Crystal, Space group, Method, Result
YbAu3, Pmmn, DFT-r2SCAN, maximum ρλ over the transport axes 16.1 ×10⁻¹⁶ Ω m²
Ag1 Ba2 In4 Sn3, P-4m2, DFT-r2SCAN, unscreened Drude plasma frequency ħω_p 3.12 eV; minimum unscreened plasma energy over polarizations 1.21 eV; energy of the lowest-lying plasmon 10.71 eV; LSPR quality factor −ε′/ε″ (λ = 633 nm) 0.01; solar absorptance αs (opaque) 39 %; visible transmittance T_vis at a film thickness of 10 nm 20 %
Cr1 F5 Y1, P2_1/c, r2SCAN+U, magnetic moment per atom 0.6 μB/atom
Ca2 Mn1 O6 Sb1, P-1, r2SCAN+U shifted to the HSE06 gap, "refractive index in the long-wavelength limit 2.03; electronic contribution to the dielectric constant 4.11; RI at 589 nm 2.11; zero-frequency electronic birefringence Δn(0) 0.086; birefringence Δn at 589 nm 0.088; E_onset (direct absorption, α = 1/μm) 2.80 eV"
AcTcPO, P4/nmm, DFT-r2SCAN, EFG tensor eigenvalue Vzz for P 0.00 ×10²¹ V/m²; EFG tensor eigenvalue Vzz for O 1.01 ×10²¹ V/m²; O quadrupolar asymmetry parameter ηQ 0.00; O quadrupolar coupling magnitude 0.627 MHz; highest zero-field quadrupole resonance frequency of the O nuclei 0.188 MHz
As1 Hf3 P2, P6_3/mmc, DFT-r2SCAN, interband ε2 at 0.5 eV 86; interband ε2 at 0.75 eV 55; interband ε2 at 1 eV 34; interband ε2 at 1.25 eV 30; interband ε2 at 1.5 eV 26; interband ε2 at 2 eV 13
CrTa2O5N, Pc, r2SCAN+U, TCW -20 K
Mg1 Zn6 Zr1, Amm2, DFT-r2SCAN, maximum ρλ over the transport axes 18.9 ×10⁻¹⁶ Ω m²
LaCr2P2, I4/mmm, DFT-r2SCAN, Cr quadrupolar coupling magnitude 9.71 MHz; highest zero-field quadrupole resonance frequency of the Cr nuclei 4.86 MHz; EFG tensor eigenvalue Vzz for P 2.79 ×10²¹ V/m²; P quadrupolar asymmetry parameter ηQ 0.00
Ga2 La1 Mg1 Ni1, Imm2, DFT-r2SCAN, reflectivity for light of wavelength 450 nm 53 %; reflectivity for light of wavelength 550 nm 52 %; reflectivity for light of wavelength 633 nm 53 %; reflectivity for light of wavelength 650 nm 53 %
K4 La3 S8 Tl1, R-3m, r2SCAN+rVV10 shifted to the HSE06 gap, "refractive index in the long-wavelength limit 2.33; electronic contribution to the dielectric constant 5.43; RI at 589 nm 2.45; zero-frequency electronic birefringence Δn(0) 0.195; birefringence Δn at 589 nm 0.191; E_onset (direct absorption, α = 1/μm) 1.33 eV"
H6 Rb4 Ru1, R-3c, DFT-r2SCAN, mh* (ab plane) 32 m_e; effective hole mass along the crystallographic c axis 1.7 m_e
Co2 In3 Sc3, P-62m, DFT-r2SCAN, formation energy from the elements -0.4 eV per atom
K1 Li3 Np2 S6, C2/m, DFT-r2SCAN, Np-projected spin moment magnitude from a calculation with spin-orbit coupling 2.69 μ_B
Ag2 Au3 Sr1, P6/mmm, DFT-r2SCAN, EFG tensor eigenvalue Vzz for Sr 3.05 ×10²¹ V/m²; Sr quadrupolar asymmetry parameter ηQ 0.00; Sr quadrupolar coupling magnitude 22.5 MHz; highest zero-field quadrupole resonance frequency of the Sr nuclei 3.75 MHz; EFG tensor eigenvalue Vzz for Ag -11.4 ×10²¹ V/m²; Ag quadrupolar asymmetry parameter ηQ 0.00
Np1 Rb3 S8 Y3, R-3m, r2SCAN+rVV10, average Bader charge of Rb 0.82 e; average Bader charge of Y 2.04 e; average Bader charge of Np 2.05 e; average Bader charge of S -1.33 e